Computed values

At the MEAM (force field) level, Fe3Co2Ni7 (No. 115) (-2.4% (001) biaxial strain) shows an energy relative to the unstrained structure of 12.15 meV/atom and a mean in-plane stress (negative in compression) of -7.513 GPa.